With r2SCAN, we obtain for RuMoCaP2 (I-4m2, No. 119) an electron occupation of the 4d subshell per molybdenum atom of 5.8, a molybdenum 4d band centre (filled states only, Fermi level at zero) of -2.58 eV, an electron occupation of the 4d subshell per ruthenium atom of 7.6, a ruthenium 4d band centre (filled states only, Fermi level at zero) of -2.71 eV, an electron occupation of the 3p subshell per phosphorus atom of 3.6 and a phosphorus 3p band centre (filled states only, Fermi level at zero) of -4.71 eV. With r2SCAN, we obtain for ScPdP (P21/m) an electron occupation of the 3d subshell per scandium atom of 1.9, a scandium 3d band centre (filled states only, Fermi level at zero) of -2.94 eV, an electron occupation of the 4d subshell per palladium atom of 9.3, a palladium 4d band centre (filled states only, Fermi level at zero) of -3.99 eV, an electron occupation of the 3p subshell per phosphorus atom of 4.0 and a phosphorus 3p band centre (filled states only, Fermi level at zero) of -4.34 eV.